{"formula": "a-HfO2 with 6.7 OH per nm², modified by swapping OH for Cl at 6.7 per nm²", "case": "recoil ejection of HfCl4 from the surface, outward-normal kick to the whole HfCl4 group incl. shared ligands, 2 Hf-O and 4 Cl-Hf bonds to the surface, Hf 2.37 Å below the highest atom, 1.19 nm² cell, 0 K, one trajectory, 11.8 eV recoil", "xc": "r2SCAN molecular dynamics", "remark": "a learned potential made the glass", "force on the HfCl4 group directed back towards the surface at 305.03 fs [eV/Å]": 0.10}